First-principles data

a parallel bilayer of GaS in AbbA BccB stacking, at -4% biaxial strain, sites lettered from the bottom, anions in capitals
functional: rev-vdW-DF2 with spin-orbit coupling
remark: not checked against measurements
valence band maximum relative to the vacuum above (at 0.25 of the way from Γ to K): -6.408 eV
share of the valence band maximum on layer 1 from the bottom: 49 %
share of the valence band maximum on layer 2 from the bottom: 51 %
conduction band minimum relative to the vacuum above (at K): -4.020 eV
share of the conduction band minimum on layer 1 from the bottom: 98 %
share of the conduction band minimum on layer 2 from the bottom: 2 %